Computed values

Q: What does rev-vdW-DF2 give for the band of the Si-O stretch of O bonded to La and Si (the lower in wavenumber of 2 such; one mode per cell) at the reacting site before the step La-O-H* + HfCl4 → La-O-HfCl3* + HCl (earlier: LaCp3 binds at O-H and loses Cp as CpH, then H2O replaces the grafted group's Cp with OH, releasing CpH (twice)) on OH-terminated α-cristobalite SiO₂(101) with 4.9 single Si-OH groups per nm² (1.6 nm² per periodic cell) (remark: not checked against measurements; other bonds also changed, which the equation doesn't show)?
A: The IR band intensity per simulation cell (electric field along the surface normal) is 0.1 km/mol.

Task: estimate the rev-vdW-DF2 result for the band of the symmetric Si-Cl stretch of Cl bonded to Si (one mode per cell) at the reacting site after the step SiH2Cl2(g) → SiHCl2* + H* (at the two atoms of one dimer (bare Si and bare C)) on clean Si(001)-2×1 (2.4 nm² cell) (remark: not checked against measurements; the product may have lower forms).
Answer: IR band intensity per simulation cell (electric field along the surface normal) 14 km/mol

Task: estimate the DFT (PBEsol) result for the band of the bend of CH bonded to two C and O (mixed with the umbrella of CH3 bonded to C; 2 modes per cell) at the reacting site before the step O-AlMe(OiPr)* + H2O → O-Al(OH)(OiPr)* + CH4 (earlier: AlMe2(OiPr) monomer binds at O-H and loses Me as CH4) on OH-terminated amorphous InGaZnO₄ (6.9 OH nm⁻²) (1.2 nm² per periodic cell) (remark: not checked against measurements; one small patch, and a learned potential made the glass; rough, from few k-points).
Answer: IIR per cell (in-plane, x + y) 5.3 km/mol

Q: What does r²SCAN+rVV10 give for the band of the symmetric N-H stretch of hydrogen-bonded NH2 bonded to Hf and Si (one mode per cell) at the reacting site before the step N-H* + N-HfCl3* → (N)2HfCl2* + HCl (earlier: HfCl4 binds at N-H and loses Cl as HCl) on β-Si₃N₄(0001) with 6.0 NH₂/nm² and 6.0 NH/nm² (1.5 nm² per periodic cell) (remark: not checked against measurements)?
A: The IR band intensity per simulation cell (electric field along the surface normal) is 13 km/mol.

Task: estimate the DFT (PBEsol) result for the band of the symmetric Si-C stretch of CH3 bonded to Ru and Si (one mode per cell) at the reacting site before the step SiMe3* → SiMe2* + Me* (earlier: SiMe3(NMe2) dissociates at its bond to NMe2) on bare (0001)-oriented Ru (1.0 nm² per periodic cell) (remark: not checked against measurements).
Answer: IR band intensity per simulation cell (electric field along the surface normal) 0.8 km/mol

Task: estimate the rev-vdW-DF2 result for the band of the C-H stretch of CH bonded to two C and Ru (the higher in wavenumber of 2 such; 7 modes per cell) at the reacting site after the step Ru(EtCp)2 → C14H17Ru* + H* (Ru(EtCp)2 dissociates at a C-H bond of an ethyl's CH3) on Ir(111), with a quarter layer of O in fcc hollows (2×2) (1.0 nm² cell) (remark: not checked against measurements; the product may have lower forms).
Answer: IR band intensity per simulation cell (electric field along the surface normal) 11 km/mol

Task: estimate the DFT (PBEsol) result for the band of the antisymmetric stretch of H bonded to B and Si (mixed with the symmetric stretch of H bonded to B and Si; one mode per cell) at the reacting site after the step B2H6(g) → BH3* + BH3(g) (at the two atoms of one dimer (bare Si and bare Si)) on otherwise H-terminated Si₀.₂₅Ge₀.₇₅(001)-(2×1) (2.5 nm² per periodic cell) (remark: not checked against measurements; the product may have lower forms).
Answer: IR band intensity per simulation cell (electric field along the surface normal) 4.6 km/mol

Q: What does rev-vdW-DF2 give for the band of the bend of CH bonded to two C and W (mixed with the C-N stretch of NH bonded to C and two W; the 2nd highest in wavenumber of 7 such; 2 modes per cell) at the reacting site after the step aniline → NHPh* + H* (aniline dissociates at a bond to H) on bare (110)-oriented W (1.1 nm² per periodic cell) (remark: not checked against measurements; the product may have lower forms)?
A: The IR band intensity per simulation cell (electric field along the surface normal) is 0.2 km/mol.

Task: estimate the rev-vdW-DF2 result for the band of the twist of NH2 bonded to Mo and N (mixed with the rock of NH2 bonded to Mo and N; one mode per cell) at the reacting site after the step N2H4 → NHNH2* + H* (N2H4 dissociates at a bond to H) on bare (110)-oriented Mo (1.1 nm² per periodic cell) (remark: not checked against measurements; the product may have lower forms).
Answer: IR band intensity per simulation cell (electric field along the surface normal) 0.0 km/mol

Q: What does r²SCAN+rVV10 give for the band of the Si-O stretch of O bonded to two Hf and Si (one mode per cell) at the reacting site after the step SiCl4 → SiCl3* + Cl* on bare monoclinic HfO2(-111) (1.3 nm² cell) (remark: not checked against measurements; the product may have lower forms)?
A: The IR band intensity per simulation cell (electric field along the surface normal) is 150 km/mol.